Computed values

DFT-HSE06 gives Cs6Ag3BiTa2Te12 (C2/c) a computed E_gap of 0.75 eV.
DFT-r2SCAN gives Sc2NiSi6 (Cmmm) (elements: metals) a ΔE for the lowest-energy site swap of two unlike atoms of 2.46 eV.
DFT-HSE06 gives Zn4TeO7 (F-43m) a computed E_gap of 1.52 eV.
DFT-r2SCAN gives hexagonal NaLuPt₆Au₂B₂ (P6/mmm) a net magnetic moment μ of 0.00 μB per atom.
DFT-r2SCAN gives monoclinic tantalum gold nitride Ta₁₂Au₆N₅ (C2/m) a ΔE_f of -0.66 eV per atom.
DFT-HSE06 predicts that La2SbN (P4/nmm) has a computed E_gap of 0.13 eV.
DFT-r2SCAN predicts that orthorhombic Sr-La-Pd compound SrLaPd₂ (Pmmn) has a bulk modulus of 50 GPa.
DFT-r2SCAN predicts that Hf2OsCd (P4/nmm) has a volume of 19.3 Å3/atom.
an optimally tuned hybrid with spin-orbit coupling gives GaTi2VO8 (Cmce) a computed E_gap of 2.71 eV.
DFT-r2SCAN predicts that hexagonal niobium aluminum antimonide Nb₅AlSb₃ (P6₃/mcm) has a net magnetic moment μ of 0.00 μB per atom.
DFT-r2SCAN predicts that the (201) orthorhombic Sc-Ni-Cu compound ScNi₃Cu₂ surface (Cmmm) (non-spin-polarized) has an electron work function of 4.43 eV.
DFT-r2SCAN gives rhombohedral rubidium lutetium selenide RbLuSe₂ (R3̄m) (non-spin-polarized) a volumetric mass density of 5.87 g/cm^3 and a cohesive energy of 4.49 eV per atom.
r²SCAN+D4 gives the (010) monoclinic LiHTeO₄ surface (Pc) an E_vac − E_VBM of 6.87 eV.
DFT-r2SCAN predicts that tetragonal Mn-Rh-Ir-Pd compound Mn₅RhIr₄Pd (I4mm) has a bulk modulus of 208 GPa.
DFT-r2SCAN gives triclinic iron aluminum silicide Fe₃Al₃Si₂ (P1̄) a volume of 12.3 Å3/atom.
r²SCAN+rVV10 gives triclinic silver tin fluoride AgSnF₆ (P1̄) a bulk modulus of 35 GPa.